First-principles data

formula; space group; functional; remark; enthalpy of mixing ΔH_mix from the I4̄ end members Zr₂GeSiO₈ and Sn₂GeSiO₈ [meV/atom]
ZrSnGeSiO₈; I4̄; LAK; doubtful: it includes the strain energy of another functional's geometry; -6.877